the surface reaction Si2H6(ads) → 2 SiH3(ads) on Ru(0001) with 2.5 preadsorbed acetylacetonate ligands per nm² (1.59 nm² cell, acac: acetylacetonate) was studied in r2SCAN+rVV10//rev-vdW-DF2 (remark: the same calculation in rev-vdW-DF2 missed its lab check on clean surfaces' barriers), where its transition-state energy relative to the separately adsorbed products equals 0.89 eV.
the loss of one H atom from adsorbed CH3CH2I to the Mo(110) surface, leaving CH2CH2I* and H*, at a bromine precoverage of 5.3 atoms per nm² (in-plane cell area 1.12 nm²) was studied in RPBE//rev-vdW-DF2 (remark: the layer rearranges into a higher form than its reference, and a lower one may exist; an adsorbed state may be short-lived; the saddle is mainly another motion than the bond's breaking; further bonds break past the saddle; the top lies below the separated reactants or products), where its transition-state energy relative to the separately adsorbed products equals -0.17 eV.